Crystal, Space group, Case, Functional, Remark, Result
amorphous SiO2 with 4.1 OH groups/nm², -, "F atom (bonded to Si of the surface) of reacted F2 (split into F (on Si) and FHO (with OH from the slab, with no bond to the surface)), surface coverage 0.69 nm⁻²", r2SCAN+rVV10, "one small patch, and a learned potential made the glass; the surface is metastable, as it has a lower form; other products may be lower", bond length F-Si (to the surface) 1.57 Å; height above the adsorbate-free surface's top heavy atom -0.4 Å
"slab model of the orthorhombic Pca21 ZrO2 (111) surface (free-standing, 8 cation layers)", -, "polar along c, each face carrying 4 H2O per 46 Å² cell, with 1 H⁺ fewer on the positive face and 1 more on the negative face", r2SCAN+rVV10, not checked against measurements, mean bond length of OH bound to 2 cations (at the polarization's positive face) 2.28 Å; mean Bader charge of OH bound to 2 cations (at the polarization's positive face) -0.71 e; mean bond length of OH bound to 3 cations (at the polarization's positive face) 2.29 Å; mean Bader charge of OH bound to 3 cations (at the polarization's positive face) -0.69 e; mean bond length of H2O bound to 1 cation (at the polarization's positive face) 2.36 Å; mean Bader charge of H2O bound to 1 cation (at the polarization's positive face) 0.01 e
CCHCHCO(ads) → CHCHC(ads) + CO(ads) on Ru(0001), -, -, r2SCAN+rVV10//rev-vdW-DF2, not checked against measurements, reaction energy (each species adsorbed separately) -0.37 eV
interstitial Sn in organosilicate glass (SiCOH) with a CH3/Si ratio of 2/3, -, "charge state +2, EF at midgap, averaged over the lowest-energy site of each cell", r2SCAN+rVV10 on r2SCAN geometries, not checked against measurements; the glass is a bond-switching model, solution energy (against bulk Sn) 3.50 eV; solution energy (against a free Sn atom) 0.11 eV
pristine Mo(110), -, "reaction Hf(OiPr)4 → C12H27HfO4* + H* (by C-H scission; Hf(OiPr)4 = tetraisopropoxohafnium), cell footprint 1.54 nm², gas pressure set to 10 Pa", transition-state theory on rev-vdW-DF2//r2SCAN+rVV10, this method missed its lab check on sticking probabilities; with estimated vibrations, Arrhenius activation energy of the reaction from the adsorbed state (250 °C) 0.45 eV; log10 of the rate constant of the reaction from the adsorbed state in s⁻¹ (250 °C) 8.3; log10 of the reverse rate constant in s⁻¹ (250 °C) 1.2; log10 of the reaction probability per collision (250 °C) 0.0
reaction Co(iPr-dad)* → Co* + iPr-dad* on Si-terminated CoSi2(111), -, "iPr-dad: 1,4-diisopropyl-1,4-diazabutadiene", harmonic transition-state theory on rev-vdW-DF2, this method missed its lab check on barriers; the saddle has no imaginary mode on a rigid slab; the surface itself rearranges; a much lower path may exist; DFT didn't follow the whole path, "log10 of the forward rate constant in s⁻¹ (200 °C) -1.6; log10 of the forward rate constant in s⁻¹ (300 °C) 0.9; log10 of the forward rate constant in s⁻¹ (400 °C) 2.6; log10 of the backward rate constant in s⁻¹ (300 °C, per site at unit coverages) 2.0"
one Ag atom on free-standing pristine monolayer 1T-SnS2, -, -, HSE06+rVV10 on r2SCAN+rVV10 geometries, not checked against measurements, barrier to pass through the sheet from where it lands 2.86 eV
non-crystalline InGaZnO4 formed by cooling at 270 kelvin per picosecond, -, "O atom (bonded to 2 In, 1 Ga and 1 Zn; 2.78 Å from the defect) at interstitial H (charge -1; as H on metal; nearest metals Zn at 1.7 Å, In at 2.0 Å, Zn at 2.1 Å, Ga at 2.7 Å and Ga at 3.4 Å)", DFT-r2SCAN, such values missed their lab check; a learned potential made the glass; usually not the lowest form at this charge, quadrupole coupling C_Q of ¹⁷O -2.20 MHz; field-gradient asymmetry η 0.44
gas-phase reaction of Ru(C6H6) with SiH2Cl2 giving the oxidative-addition product RuH(SiHCl2)(C6H6), -, -, PW6B95-D3(BJ)//ωB97X-D3(BJ) (ωB97X-V for some structures), the same calculation in ωB97M-V missed its lab check on transition metals' reaction enthalpies, reaction enthalpy at 298 K -241.6 kJ/mol
α-Si3N4, P31c, interstitial Zn, DD-RSH-CAM, a lower state may be missing; the guest may have taken a host atom's site; a further charge may be stable; the carriers may be the host's own; a charge may not be stable; this method missed its lab check, lowest stable charge -4 e
non-crystalline In2O3, -, "O atom (bonded to 4 In; 2.95 Å from the defect) at interstitial H (charge -1; as H on metal; nearest metals In at 2.0 Å, In at 2.0 Å, In at 2.6 Å, In at 2.8 Å and In at 3.4 Å)", HSE06 on r2SCAN geometries, such values missed their lab check; a learned potential made the glass; usually not the lowest form at this charge, quadrupole coupling C_Q of ¹⁷O -3.59 MHz
gas-phase reaction Y(EtCp)3 + H2O → Y(EtCp)2(OH) + EtCpH, -, -, transition-state theory on ωB97M(2)//PBE0-D3(BJ), not checked against measurements; the saddle lies below the separated products; the barrier from the reactants' complex may be much higher, log10 of the rate per molecule in s⁻¹ under 100 Pa of the co-reactant (200 °C) 0.4; log10 of the rate per molecule in s⁻¹ under 100 Pa of the co-reactant (300 °C) 0.6; log10 of the rate per molecule in s⁻¹ under 100 Pa of the co-reactant (400 °C) 0.8